* single platinum adatom on the germanium (100)-(2×1) surface with one hydrogen atom bonded to every dimer atom: r2SCAN+rVV10 (remark: a lower site may have been missed) shortest distance to an Ge atom at the transition state of the lowest-barrier hop 2.50 Å, h_TS of the easiest hop (zero at the clean surface's outermost atom) -1.17 Å, Bader charge at the transition state for the most favourable hop -0.74 e, adatom local spin magnetic moment, magnitude, by Hirshfeld analysis at the saddle of the minimum-barrier hop 0.00 Bohr magnetons